Simulation summary

## Ba$_3$Hf$_2$O$_7$ in the Ruddlesden-Popper structure, (001) film at -2% biaxial strain, space group Ccce, the ideal Ruddlesden-Popper cell's axes a ≤ b, single domain at 0 K and fixed strain
LDA results
remark: not checked against measurements
permittivity between fields of ±1 MV/cm (normal to the film): 23.9
polarization induced by 1 MV/cm (normal to the film): 2.03 μC/cm²
energy density stored at 1 MV/cm (normal to the film): 1.01 J/cm³

## rocksalt-structured MgO/BeO superlattice with (111) interfaces, 4 and 2 cation planes in turn, stress-free, space group P21/m, pseudocubic axes a ≤ b ≤ c, single domain at 0 K and fixed strain
r2SCAN+rVV10 with PBEsol's Born charges and ε∞ results
remark: not checked against measurements; r2SCAN+rVV10 misses the rise in permittivity seen in real (Be,Mg)O films
permittivity between fields of ±1 MV/cm (normal to the layers): 8.00
polarization induced by 1 MV/cm (normal to the layers): 0.62 μC/cm²
energy density stored at 1 MV/cm (normal to the layers): 0.31 J/cm³

## perovskite-type LaLuO$_3$, (110) film at 0% biaxial strain, space group P-1, pseudocubic axes a ≤ b, single domain at 0 K and fixed strain
r2SCAN+rVV10 with PBEsol's Born charges and ε∞ results
remark: not checked against measurements
permittivity between fields of ±1 MV/cm (normal to the film): 31.0
polarization induced by 1 MV/cm (normal to the film): 2.66 μC/cm²
energy density stored at 1 MV/cm (normal to the film): 1.33 J/cm³

## perovskite BaZrO3 with 1 La for Ba and 1 Li for Ba in 8 formula units, lowest arrangement found, stress-free, space group Pm, pseudocubic axes a ≤ b ≤ c, single domain at 0 K and fixed strain
r2SCAN+rVV10 with PBEsol's Born charges and ε∞ results
remark: not checked against measurements; the cell is polar, so this may be a frozen ferroelectric's response
permittivity between fields of ±1 MV/cm (along c): 78.8
polarization induced by 1 MV/cm (along c, in the stiffer sense): 6.19 μC/cm²
energy density stored at 1 MV/cm (along c, in the stiffer sense): 3.04 J/cm³
polarization induced by 1 MV/cm (along c, in the softer sense): 7.60 μC/cm²
energy density stored at 1 MV/cm (along c, in the softer sense): 3.95 J/cm³

## CaTiO$_3$ in the perovskite structure with 1 Na and 1 Ta substituting for Ca and Ti, respectively, per 8 f.u., one quasi-random cell, stress-free, space group P1, pseudocubic axes a ≤ b ≤ c, single domain at 0 K and fixed strain
r2SCAN+rVV10 with PBEsol's Born charges and ε∞ results
remark: this method missed its lab check; the perovskite cell's tilts and polarity may come from its cation order; the cell is polar, so this may be a frozen ferroelectric's response; r2SCAN+rVV10 overestimates undoped CaTiO3's permittivity
permittivity between fields of ±1 MV/cm (along b): 155
polarization induced by 1 MV/cm (along b, in the stiffer sense): 11.96 μC/cm²
energy density stored at 1 MV/cm (along b, in the stiffer sense): 4.57 J/cm³

## anatase TiO2 with 3 Ta for Ti and 1 Li for Ti in 16 formula units, lowest arrangement found, stress-free, space group Pmm2, the ideal anatase cell's axes a ≤ b, single domain at 0 K and fixed strain
LDA results
remark: the same calculation in r2SCAN+rVV10 missed its lab check
permittivity between fields of ±1 MV/cm (along b): 65.4
polarization induced by 1 MV/cm (along b): 5.70 μC/cm²
energy density stored at 1 MV/cm (along b): 2.76 J/cm³

## B1 SrO with 2 substitutional Be on the Sr sublattice per 16-formula-unit supercell, one quasi-random cell, stress-free, space group P-1, pseudocubic axes a ≤ b ≤ c, single domain at 0 K and fixed strain
r2SCAN+rVV10 with PBEsol's Born charges and ε∞ results
remark: not checked against measurements
permittivity between fields of ±1 MV/cm (along c): 14.6
polarization induced by 1 MV/cm (along c): 1.20 μC/cm²
energy density stored at 1 MV/cm (along c): 0.60 J/cm³